Computed values

Formula; Space group; Case; Functional; Calculated energy gap [eV]
hexagonal MgCd2S3; P6_3mc; +1% biaxial strain in the (10-10) plane; r2SCAN; 2.05
monoclinic Ca4CTeI2; C2/m; -; HSE06@PBE; 1.78
cubic GePb7; P-43m; -; PBEsol; 0.00
monoclinic ordered Ge0.125Si0.875C; Pm; -; TPSS; 1.98